revPBE gives Fe (space group No. 225) (remark: doubtful) a D(E) averaged from about 0.2 eV below to about 0.2 eV above E<sub>F</sub> of 1.613 states/eV per atom and an average Fermi velocity of 3.755 10⁵ m/s. LDA predicts that a ThPb(11-20) slab (space group No. 166) (8.7 Å film) has a D(E) averaged from about 0.2 eV below to about 0.2 eV above E<sub>F</sub> of 0.844 states/eV per atom. PBEsol+D3(BJ) predicts that a (111)-oriented film of LiZn (about 11 Å thick, with Cu for the outermost Li) has a D(E) averaged from about 0.2 eV below to about 0.2 eV above E<sub>F</sub> of 0.381 states/eV per atom. PBEsol gives HfZrC<sub>2</sub> (space group No. 166) a D(E) averaged from about 0.2 eV below to about 0.2 eV above E<sub>F</sub> of 0.146 states/eV per atom.